## PdNiIn3 [P-3m1], (11-20) surface, 8.9 Å film
DFT-r2SCAN results
density of states within about 0.2 eV of the Fermi level: 0.406 states/eV per atom

## CdZn3Se4 [Pmm2], neutral Zn-on-Cd antisite, 32-atom cell
DFT-r2SCAN results
mean outward shift of the defect site's first shell of neighbours: -0.153 Å
largest shift of a host atom: 0.161 Å

## NiGa4Al [I4/mcm]
DFT-r2SCAN results
remark: doubtful
density of states within about 0.4 eV of the Fermi level: 0.192 states/eV per atom

## RbCl2 [I4/mmm]
DFT-PBEsol results
formation energy: -1.40 eV per atom

## Cs2KMoBr3Cl3 [Fmm2]
DFT-HSE06 results
remark: doubtful
electron effective mass: 0.77 electron masses

## InSb2Se, neutral In vacancy in a sheet, 36-atom cell
TM results
remark: doubtful
work function: 5.22 eV

## AgC4N3 [Ima2], sheet, 1 layer
HSE06+D3(BJ) results
electron affinity: 1.79 eV

## Fe2CuAl3, (110)-oriented slab, about 8 Å thick, with Ag for the outermost Cu
DFT-r2SCAN results
magnetic moment: 0.75 μB per atom